Q: What does OFR2 give for orthorhombic WSbO4 (Pnc2, no. 30)?
A: The DOS within ~0.4 eV of EF is 0.297 states/eV per atom.

Q: What does HSE06 hybrid DFT give for tetragonal Pd2Ni4ZnCd5 (I4/mmm, no. 139) (at 3 GPa)?
A: The DOS within ~0.4 eV of EF is 0.274 states/eV per atom.

Q: What does r2SCAN meta-GGA give for Ca2Zn2SiGe (C2/m)?
A: The DOS within ~0.4 eV of EF is 0.233 states/eV per atom, the highest Γ-point phonon frequency of the simulation cell is 331.9 cm^-1 and the ΔE_mix vs. P63/mmc CaZnSi and P63/mmc CaZnGe is -0.093 meV atom⁻¹.

Task: estimate the DFT (PBEsol) result for cubic RuPt3 (Pm-3m, no. 221).
Answer: DOS within ~0.4 eV of EF 1.422 states/eV per atom, GH 123.4 GPa, Hill-averaged Young's modulus 326.1 GPa, highest Γ-point phonon frequency of the simulation cell 201.0 cm^-1, ν_VRH 0.321 and longitudinal sound velocity vl (polycrystalline) 4.895 km s⁻¹

Q: What does HSE06 hybrid DFT give for Pt (Fm-3m)?
A: The DOS within ~0.4 eV of EF is 1.266 states/eV per atom.

Task: estimate the optB86b-vdW result for CoCd2O3 (Cc) (remark: not the ground state).
Answer: DOS within ~0.4 eV of EF 0.451 states/eV per atom, spin polarisation near the Fermi level -85.53 % and maximum atom-resolved spin moment 2.533 μ_B

Task: estimate the AM05 result for tetragonal ZrTiCoPd (P4mm, no. 99).
Answer: DOS within ~0.4 eV of EF 0.923 states/eV per atom

Task: estimate the DFT-LDA result for monoclinic Zr2SSe2Te (Pm, no. 6).
Answer: DOS within ~0.4 eV of EF 0.183 states/eV per atom

Task: estimate the rVV10 result for orthorhombic Ti2WMoS2Se6 (Pmm2, no. 25) (+1% (010) biaxial strain).
Answer: DOS within ~0.4 eV of EF 0.591 states/eV per atom, energy relative to the unstrained structure 2.255 meV atom⁻¹ and avg. in-plane stress (+ = tension) 1.679 GPa

Q: What does rVV10 give for trigonal Zr5VC6 (P-3m1, no. 164)?
A: The DOS within ~0.4 eV of EF is 0.280 states/eV per atom.

Q: What does rev-vdW-DF2 give for CdTa3B8 (P6/mmm)?
A: The DOS within ~0.4 eV of EF is 0.266 states/eV per atom.

Q: What does DFT-LDA give for monoclinic Rh2Cu3 (C2/m, no. 12)?
A: The DOS within ~0.4 eV of EF is 0.812 states/eV per atom.